First-principles data

According to DFT-r2SCAN, Ti4CuN2 [Cmcm] has a resistivity times mean free path along worst axis of 22.3 ×10⁻¹⁶ Ω m².